CaPbSnHfO<sub>6</sub> (space group Pmm2, orthorhombic) / B3LYP (remark: doubtful: it includes the strain energy of another functional's geometry) / ΔE<sub>mix</sub> vs. P4mm Pb<sub>2</sub>SnHfO<sub>6</sub> and P4mm Ca<sub>2</sub>SnHfO<sub>6</sub>: 1.518 meV atom⁻¹